Computed values

| compound | system | method | remark | initial-state O 1s core-level binding energy shift relative to the O average in the defect-free film [eV] | initial-state O 1s core-level shift (CLS) from the same atom's binding energy in the pristine structure [eV] |
|---|---|---|---|---|---|
| a-InGaZnO₄ obtained at a quenching rate of 3 K ps⁻¹ | O atom (bonded to 1 In, 1 Ga and 1 Zn; to 1 Ga and 2 Zn without the defect; 3.86 Å from the defect) at interstitial H (charge +1; as a hydroxyl; nearest metals Ga at 2.4 Å, In at 2.6 Å, Zn at 2.7 Å, Zn at 2.7 Å and Ga at 2.9 Å) | r2SCAN | not checked against measurements; a learned potential made the glass; without the cell's charged background, about 0.2 eV higher per unit of positive charge; with the core hole its sign may differ | -0.04 | 0.69 |